First-principles data

formula & case & functional & remark & result \\
\hline
bare monoclinic HfO2(001) & Mo atom (bonded to 6 F, and to O of the surface) of intact adsorbed MoF6, coverage 0.95 per nm² & HSE06 ΔSCF on r2SCAN+rVV10 geometries & not checked against measurements; the surface is metastable, as it has a lower form; partly dissociated, with a bond stretched by over 18%; at best metastable, as a reacted form is lower; a bond of the surface opens; less sure, as electrons probably drifted into a level that the hole pulls down; less sure for a transition metal in a compound & Mo 3d5/2 XPS peak shift in binding energy, referenced to Mo with 6 bonded F neighbours in MoF$_{6}$ vapour -3.47 eV \\
α-cristobalite SiO$_{2}$(101) with 4.9 Q³ silanols/nm² & Mo atom (in C8H19MoN2S; bonded to 2 N and S, and to O of the surface) of the adsorbed product of the step O-Mo(NtBu)2(NMe2)* + H2S → O-Mo(NtBu)2(SH)* + HNMe2 (earlier: Mo(NtBu)2(NMe2)2 binds at O-H and loses NMe2 as HNMe2), coverage 0.61 × 10¹⁴ cm⁻² & r2SCAN ΔSCF on r2SCAN+rVV10 geometries & not checked against measurements; the product may have lower forms; less sure for a transition metal in a compound & core-level Mo 3d5/2 binding-energy shift (relative to Mo bonded to 4 N in gaseous Mo(NtBu)2(NMe2)2) 1.08 eV; initial-state part of the Mo 3d5/2 shift (relative to Mo bonded to 4 N in gaseous Mo(NtBu)2(NMe2)2) 1.48 eV; final-state (screening) part of the Mo 3d5/2 shift (relative to Mo bonded to 4 N in gaseous Mo(NtBu)2(NMe2)2) -0.40 eV \\
Ru(0001), with a full layer of H in fcc hollows & Mo atom (in C12H31MoN4, which has no bond to the surface; bonded to 4 N) of reacted Mo(NtBu)2(NMe2)2 (turned into C12H31MoN4 (with H from the slab, with no bond to the surface)), coverage 0.63 per nm² & RPBE ΔSCF on r2SCAN+rVV10 geometries & not checked against measurements; other products may be lower; a charge-transfer final state, so the main line may lie higher; less sure for a transition metal in a compound & core-level Mo 3d5/2 binding-energy shift (relative to Mo bonded to 4 N in gaseous Mo(NtBu)2(NMe2)2, after adding the adsorbate-free surface's work function) 0.15 eV \\